Computed values

Compound	Symmetry	Case	Functional	Calculated VBM–CBM gap [eV]	experimental value
NiPtCo2	C2/m	+3.6% biaxial strain in the (001) plane	GGA-PBEsol	0.00	-
ordered Cd0.5Zn0.5S	P-4m2	-1% biaxial strain in the (110) plane	GW (G0W0 from PBE)	2.20	-
SnSiO4	P21/c	+2.4% biaxial strain in the (001) plane	HSE06@PBE	3.79	-
Co3Au3Sn2	P-6m2	+3% biaxial strain in the (0001) plane	GGA-PBE	0.00	-
ordered Ga0.5Al0.5N	P3m1	at 7.5 GPa	GGA-PBEsol	2.97	-
NiZnSn8	C222	-	r2SCAN meta-GGA	0.00	-
chalcopyrite-type zinc tin phosphide	-	-	PBE0@PBE	2.31	band gap 1.45 eV (298 K)
chromium tetraboride (CrB4)	Immm	+3% biaxial strain in the (010) plane, other dimensions held	GGA-PBEsol	0.00	-